amorphous Si3N4 with 4.3×10¹⁴ cm⁻² NH2 and 4.3×10¹⁴ cm⁻² NH, Hf(NO3)4 adsorbed, surface cell area 1.16 nm²; r²SCAN+rVV10 (remark: one patch of a glass that a learned potential made; the slab has a lower form); nearest-neighbor distance from the molecule's Hf to surface N: 2.28 Å; nearest-neighbor distance from the molecule's O to surface H: 2.08 Å; max. Δd/d0 of the molecule's Hf-O bonds on adsorption: 6 %; adsorbate net charge from Bader analysis: -0.22 e